{"formula": "B1 O12 S3 Y1", "sg": "C2/c, No. 15", "case": "beryllium substituting for boron (Be_B)", "xc": "DFT-HSE06", "remark": "further charges may be stable", "(0/-1) acceptor level above the valence band [eV]": 0.74, "(0/-1) acceptor level below the conduction band [eV]": 6.83}
{"formula": "Al2 Bi1 Se4", "sg": "P4/nnc, No. 126", "case": "bromine substituting for selenium (Br_Se)", "xc": "DFT-HSE06", "(+1/-1) transition level above the valence band [eV]": 2.26, "(+1/-1) transition level below the conduction band [eV]": 0.76}
{"formula": "O8 P2 W1", "sg": "C2/m, No. 12", "case": "antimony substituting for tungsten (Sb_W)", "xc": "r2SCAN+rVV10 with HSE06 band edges", "(0/-1) acceptor level above the valence band [eV]": 2.40, "(0/-1) acceptor level below the conduction band [eV]": 1.19}
{"formula": "monoclinic HfO2", "sg": "P21/c", "case": "Mg on Hf's site next to Ta on Hf's site", "xc": "DFT-r2SCAN", "remark": "the host may rearrange around Mg_Hf–Ta_Hf(+1)", "(+1/-1) transition level above the valence band [eV]": 0.28}
{"formula": "cubic hafnium pyrovanadate", "sg": "Pa-3, No. 205", "case": "interstitial oxygen (O_i)", "xc": "DFT-HSE06", "(+2/+1) double donor level above the valence band [eV]": 0.59, "(+2/+1) double donor level below the conduction band [eV]": 3.56, "(+1/0) donor level above the valence band [eV]": 1.62, "(+1/0) donor level below the conduction band [eV]": 2.53, "(0/-2) transition level above the valence band [eV]": 2.49, "(0/-2) transition level below the conduction band [eV]": 1.65}
{"formula": "carbon", "sg": "Fd-3m, No. 227", "case": "boron-oxygen pair (B_C–O_C)", "xc": "DFT-HSE06", "(+1/0) donor level above the valence band [eV]": 1.28, "(+1/0) donor level below the conduction band [eV]": 4.02, "(0/-1) acceptor level above the valence band [eV]": 3.50, "(0/-1) acceptor level below the conduction band [eV]": 1.80, "(-1/-2) double acceptor level above the valence band [eV]": 4.99, "(-1/-2) double acceptor level below the conduction band [eV]": 0.32}
{"formula": "Cd1 In4 P4 Se1", "sg": "R3m, No. 160", "case": "cadmium-on-indium antisite defect (Cd_In), site 3a: 0 0 0.59", "xc": "r2SCAN+rVV10 with HSE06 band edges", "(0/-1) acceptor level above the valence band [eV]": 0.06, "(0/-1) acceptor level below the conduction band [eV]": 1.19}
{"formula": "α-alumina", "sg": "R-3c, No. 167", "case": "carbon-yttrium pair (C_Al–Y_Al)", "xc": "PBE0", "remark": "the host may rearrange around C_Al–Y_Al(+3)", "(+3/+2) triple donor level above the valence band [eV]": 0.57}